DFT (r2SCAN) gives non-crystalline Y<sub>0.75</sub>Ti<sub>0.16</sub>Zr<sub>0.09</sub>O<sub>1.63</sub> (remark: a learned potential made the glass) a static dielectric constant ε<sub>0</sub> of 22.1.
DFT (r2SCAN) gives non-crystalline Al<sub>0.54</sub>Mg<sub>0.24</sub>Si<sub>0.17</sub>B<sub>0.05</sub>O<sub>1.47</sub> (remark: a learned potential made the glass) a static dielectric constant ε<sub>0</sub> of 7.54.
DFT (r2SCAN) predicts that amorphous Hf50Y43Si7 oxide (remark: a learned potential made the glass) has a static dielectric constant ε<sub>0</sub> of 17.0.
DFT (r2SCAN) predicts that non-crystalline Se<sub>0.63</sub>Sb<sub>0.31</sub>Ge<sub>0.06</sub> (remark: a learned potential made the glass) has a static dielectric constant ε<sub>0</sub> of 18.7.
DFT (r2SCAN) gives amorphous Si77Y23 oxynitride with 67% N (remark: a learned potential made the glass) a static dielectric constant ε<sub>0</sub> of 10.5.
DFT (r2SCAN) predicts that silicon lanthanum oxide glass (La/(Si+La) = 0.1) (remark: a learned potential made the glass) has a static dielectric constant ε<sub>0</sub> of 5.96.
DFT (r2SCAN) predicts that non-crystalline aluminum hafnium oxynitride (Al<sub>0.5</sub>Hf<sub>0.5</sub>O<sub>0.968</sub>N<sub>0.521</sub>) (remark: a learned potential made the glass) has a static dielectric constant ε<sub>0</sub> of 17.8.
DFT (r2SCAN) predicts that non-crystalline Ti<sub>0.69</sub>La<sub>0.31</sub>O<sub>1.84</sub> (remark: a learned potential made the glass) has a static dielectric constant ε<sub>0</sub> of 28.0.
DFT (r2SCAN) predicts that non-crystalline Al<sub>0.46</sub>Hf<sub>0.21</sub>Lu<sub>0.18</sub>Zr<sub>0.15</sub>O<sub>1.68</sub> (remark: a learned potential made the glass) has a static dielectric constant ε<sub>0</sub> of 13.5.
DFT (r2SCAN) gives non-crystalline Ti<sub>0.58</sub>Hf<sub>0.31</sub>Nb<sub>0.11</sub>O<sub>2.05</sub> (remark: a learned potential made the glass) a static dielectric constant ε<sub>0</sub> of 25.8.
DFT (r2SCAN) gives amorphous As49Ge20S31 (remark: a learned potential made the glass) a static dielectric constant ε<sub>0</sub> of 12.2.
DFT (r2SCAN) gives non-crystalline hafnium scandium oxynitride (Hf<sub>0.69</sub>Sc<sub>0.31</sub>O<sub>1.274</sub>N<sub>0.381</sub>) (remark: a learned potential made the glass) a static dielectric constant ε<sub>0</sub> of 22.2.